compound, system, functional, remark, result
rearranged variant of OH/a-InGaZnO₄ after 5.2 Cl-for-OH substitutions per nm², cell area 1.16 nm², r²SCAN+rVV10, "a rebuilt layer, which a real surface needn't reach; one patch of a glass that a learned potential made", "mean net atomic charge (Bader) before modification, surface Zn that gains 1 added Cl neighbors 1.34 e; final-state mean Bader charge of surface zinc bonded to 1 added Cl 1.28 e; average initial length of the Zn–O back bonds left unbroken by the modification, for surface Zn atoms that bond to 1 added Cl 2.009 angstrom; post-modification average Zn–O back-bond distance (unbroken bonds) at surface Zn sites with 1 added Cl 1.964 angstrom"
bare m-HfO₂(001) + 2.8 HCl(ads)/nm² in a rearranged geometry, cell area 1.05 nm², r²SCAN+rVV10, -, "mean net atomic charge (Bader) before modification, surface O that gains 1 added H neighbors -1.28 e; final-state mean Bader charge of surface oxygen bonded to 1 added H -1.32 e; average initial length of the O–Hf back bonds left unbroken by the modification, for surface O atoms that bond to 1 added H 1.975 angstrom; post-modification average O–Hf back-bond distance (unbroken bonds) at surface O sites with 1 added H 2.128 angstrom"